{"formula": "Rb3Mg2PuCl9", "sg": "P-3m1", "xc": "r2SCAN+rVV10", "basal-plane hole effective mass [m_0]": 32}
{"formula": "VMg2K3F9", "sg": "P-3m1", "xc": "r2SCAN+U", "basal-plane hole effective mass [m_0]": 29}
{"formula": "Al4Sc2Sr6O15", "sg": "C2", "xc": "DFT (r2SCAN)", "hole effective mass m_h* at 17° from the (100) normal [m_0]": 6.2, "b-axis hole effective mass [m_0]": 6.5, "m_h* (17° from c) [m_0]": 9.6}
{"formula": "Al5AuTe8", "sg": "P-42m", "xc": "r2SCAN+rVV10", "basal-plane hole effective mass [m_0]": 0.52, "effective mass of holes in the c direction [m_0]": 11}
{"formula": "MoSc2Sr3O9", "sg": "C2/m", "xc": "DFT (r2SCAN)", "effective mass of holes in the c direction [m_0]": 1.3, "b-axis hole effective mass [m_0]": 14, "effective mass of holes normal to the (100) plane [m_0]": 39}
{"formula": "OsHgBr6", "sg": "C2/c", "xc": "r2SCAN+rVV10", "effective mass of holes in the [10−1] direction [m_0]": 0.60, "hole effective mass at 20° from [101] [m_0]": 3.2, "b-axis hole effective mass [m_0]": 5.9}
{"formula": "C3H5CuN4S", "sg": "P2_1/c", "xc": "r2SCAN+rVV10", "b-axis hole effective mass [m_0]": 1.8, "m_h* (4° from c) [m_0]": 7.0, "hole effective mass m_h* at 4° from the (100) normal [m_0]": 46}
{"formula": "Ge2SeI2", "sg": "R-3m", "xc": "r2SCAN+rVV10", "basal-plane hole effective mass [m_0]": 0.25, "effective mass of holes in the c direction [m_0]": 0.73}
{"formula": "Ba2Ti6O11N2", "sg": "Cm", "xc": "DFT (r2SCAN)", "b-axis hole effective mass [m_0]": 2.0, "hole effective mass m_h* at 3° from the (100) normal [m_0]": 5.5, "m_h* (3° from c) [m_0]": 21}
{"formula": "K2CdZrO4", "sg": "P2/m", "xc": "DFT (r2SCAN)", "b-axis hole effective mass [m_0]": 0.64, "effective mass of holes at 9° to the a-axis [m_0]": 1.5, "hole effective mass m_h* at 9° from the (001) normal [m_0]": 6.2}
{"formula": "AuCsBr2F", "sg": "I4/mmm", "xc": "r2SCAN+rVV10", "basal-plane hole effective mass [m_0]": 0.067, "effective mass of holes in the c direction [m_0]": 3.6}
{"formula": "ZrK4O4", "sg": "P-1", "xc": "DFT (r2SCAN)", "effective mass of holes at 8° to the ac-plane normal [m_0]": 10, "effective mass of holes at 11° to the a-axis [m_0]": 12, "hole effective mass m_h* at 14° from the (001) normal [m_0]": 32}
{"formula": "Sn3ZrF10", "sg": "Cmcm", "xc": "DFT (r2SCAN)", "effective mass of holes in the c direction [m_0]": 4.0, "hole effective mass along a [m_0]": 20}
{"formula": "V3TeI4Cl3", "sg": "Cm", "xc": "r2SCAN+U+rVV10", "b-axis hole effective mass [m_0]": 2.3, "hole effective mass along a [m_0]": 2.7, "effective mass of holes in the c direction [m_0]": 14}
{"formula": "Bi2LuNaCs2", "sg": "Ibam", "xc": "r2SCAN+rVV10", "effective mass of holes in the c direction [m_0]": 0.60, "hole effective mass along a [m_0]": 1.0, "b-axis hole effective mass [m_0]": 38}
{"formula": "Cm3NbO7", "sg": "Cmcm", "xc": "DFT (r2SCAN)", "hole effective mass along a [m_0]": 18, "b-axis hole effective mass [m_0]": 20, "effective mass of holes in the c direction [m_0]": 41}
{"formula": "Na4ZrMo4O16", "sg": "I41/a", "xc": "DFT (r2SCAN)", "basal-plane hole effective mass [m_0]": 14, "effective mass of holes in the c direction [m_0]": 27}
{"formula": "Bi2YO4At", "sg": "P4/mmm", "xc": "DFT (r2SCAN)", "basal-plane hole effective mass [m_0]": 0.34}
{"formula": "RuAgO3", "sg": "R-3", "xc": "DFT (r2SCAN)", "basal-plane hole effective mass [m_0]": 0.86, "effective mass of holes in the c direction [m_0]": 27}
{"formula": "SrSn4Se5", "sg": "Immm", "xc": "r2SCAN+rVV10", "b-axis hole effective mass [m_0]": 0.064, "hole effective mass along a [m_0]": 0.17, "effective mass of holes in the c direction [m_0]": 0.25}
{"formula": "Sm3MgAlS7", "sg": "P63", "xc": "DFT (r2SCAN)", "basal-plane hole effective mass [m_0]": 0.95, "effective mass of holes in the c direction [m_0]": 1.6}
{"formula": "TaF5", "sg": "C2/c", "xc": "r2SCAN+rVV10", "b-axis hole effective mass [m_0]": 15, "effective mass of holes at 12° to the a-axis [m_0]": 19, "hole effective mass m_h* at 12° from the (001) normal [m_0]": 36}
{"formula": "C10H8CdCl4N2", "sg": "P2_1/c", "xc": "r2SCAN+rVV10", "hole effective mass along a [m_0]": 0.63}
{"formula": "CrCe2Rb3S6", "sg": "C2/m", "xc": "r2SCAN+rVV10", "b-axis hole effective mass [m_0]": 32, "hole effective mass along a [m_0]": 33}
{"formula": "TaNpO4", "sg": "P2/c", "xc": "DFT (r2SCAN)", "hole effective mass at 20° from [10−1] [m_0]": 7.2, "hole effective mass at 18° from [101] [m_0]": 10}
{"formula": "Mg5CaCl12", "sg": "C2/m", "xc": "r2SCAN+rVV10", "out-of-plane hole effective mass (⊥ ab) [m_0]": 0.67, "hole effective mass along a [m_0]": 4.9, "b-axis hole effective mass [m_0]": 4.9}
{"formula": "Ca2AlGeP", "sg": "P21/m", "xc": "DFT (r2SCAN)", "b-axis hole effective mass [m_0]": 0.11, "out-of-plane hole effective mass (⊥ ab) [m_0]": 0.89, "hole effective mass along a [m_0]": 3.2}
{"formula": "C6H10CuLi2O11", "sg": "P-1", "xc": "r2SCAN+rVV10", "hole effective mass m_h* at 19° from the (001) normal [m_0]": 23}
{"formula": "Mo2PmTlO8", "sg": "P4/nnc", "xc": "DFT (r2SCAN)", "basal-plane hole effective mass [m_0]": 1.7, "effective mass of holes in the c direction [m_0]": 9.0}
{"formula": "AlLiCs2H6", "sg": "P-3m1", "xc": "DFT (r2SCAN)", "basal-plane hole effective mass [m_0]": 3.4, "effective mass of holes in the c direction [m_0]": 0.72}
{"formula": "Tl4Sb2O5", "sg": "Cm", "xc": "DFT (r2SCAN)", "effective mass of holes at 8° to the a-axis [m_0]": 1.1, "b-axis hole effective mass [m_0]": 3.0, "hole effective mass m_h* at 8° from the (001) normal [m_0]": 7.4}
{"formula": "Al2ScCON", "sg": "R-3m", "xc": "DFT (r2SCAN)", "basal-plane hole effective mass [m_0]": 0.39}